First-principles data

Within r²SCAN+rVV10 with HSE06 band edges, cubic RbCl(100) covered by orthorhombic RuSb2(101) is found to have a valence offset (film less substrate) of 3.46 eV and a conduction offset (film less substrate) of -2.31 eV. Within r²SCAN+rVV10, trigonal Mg3Sb2(0001) deposited on cubic SrTiO3(100) is found to have a work of separation of 1.60 J/m², a shortest distance across of 2.03 Å and an interface dipole of 0.0520 eV. a film of orthorhombic Pd3B(001) on cubic BeTe(110) was studied in r²SCAN+rVV10 with HSE06 band edges (remark: this method failed a lab check: a barrier's change between two metals on one substrate), where its electron barrier equals 1.64 eV and its hole barrier equals 0.740 eV. cubic ScAl3(100) deposited on hexagonal CrSb(10-10) was studied in r²SCAN+rVV10, where its work of separation equals 1.79 J/m², its shortest distance across equals 2.58 Å and its contact potential equals -1.24 eV. Fm-3m NdTe(100) on Fd-3m Y2Ti2O7(100) was studied in r²SCAN+rVV10 with HSE06 band edges (remark: this method failed a lab check: a barrier's change between two metals on one substrate; 4f levels left out), where its electron barrier equals 0.338 eV and its hole barrier equals 4.16 eV. hexagonal AlN(11-20) deposited on trigonal CaCd2P2(0001) was studied in r²SCAN+rVV10, where its work of separation equals 1.14 J/m², its shortest distance across equals 2.24 Å and its interface dipole equals 0.446 eV. Within r²SCAN+rVV10, Fm-3m Ag(100) on Pm-3n V3Ge(100) is found to have a work of separation of 2.50 J/m², a shortest distance across of 2.56 Å and a contact potential of 0.605 eV. Within r²SCAN+rVV10, F-43m CdS(100) on Fm-3m CsF(100) is found to have a work of separation of 0.535 J/m², a shortest distance across of 2.27 Å and an interface dipole of 1.91 eV. Within r²SCAN+rVV10, tetragonal Mo3B2(201) deposited on orthorhombic Ag2SeO4(011) is found to have a shortest distance across of 1.97 Å and an interface dipole of -0.347 eV. tetragonal MnPt(101) deposited on rhombohedral La4Ti3O12(0001) was studied in r²SCAN+rVV10, where its shortest distance across equals 2.14 Å. the Ta-terminated Ta2N(0001) (ε-Fe2N type)–Ba(110) interface was studied in r²SCAN+rVV10, where its work of separation equals 2.08 J/m², its work of adhesion (at most twice the metal's surface energy) equals 0.798 J/m², its contact angle equals 0 degrees and its spacing equals 2.89 Å. Within HSE06 with spin–orbit coupling, the InxGa1−xN (x = 0.3125)–In0.3125Al0.375Ga0.3125N heterointerface, coherently strained to (0001)-oriented Mg0.3125Zn0.6875O (remark: this method failed a lab check: barrier for holes) is found to have a hole barrier from the first layer into the second of 0.267 eV.